Computed values

Task: estimate the LAK on r2SCAN geometries result for an In atom (bonded to 5 O; 2.92 Å from the defect) at interstitial H (charge +1; as a hydroxyl; nearest metals Zn at 2.6 Å, In at 2.7 Å, Zn at 2.8 Å, In at 2.9 Å and In at 3.2 Å) in amorphous indium-zinc oxide (5:1 In:Zn) (remark: such values missed their lab check, which had only other elements; a learned potential made the glass).
Answer: QCC C_Q for In-115 -136 MHz

Task: estimate the transition-state theory on HSE06-D3(BJ)//r2SCAN+rVV10 result for the reaction O-H* + Hf(OiPr)4 → O-Hf(OiPr)3* + iPrOH (Hf(OiPr)4 = tetraisopropoxohafnium) at a full inhibitor layer of acetic acid (bound by AcOH + OH* → C2H3O2* + H2O; 3.4 per nm²) on amorphous SiO2 with 4.1 OH/nm² (1.45 nm² slab cell, gas phase at 10 Pa) (remark: not checked against measurements; from a constrained structure, not a true saddle; one patch of a glass that a learned potential made; the slab has a lower form; the true top may be higher; with estimated vibrations).
Answer: Arrhenius activation energy referenced to the adsorbed state at 250 °C 0.81 eV, base-10 logarithm of the unimolecular rate constant from the adsorbed state in s⁻¹ at 250 °C 6.2, log10(k_−1/s⁻¹) for the reverse step at 250 °C 9.1 and log10 of the reaction probability per impingement at T = 250 °C -3.7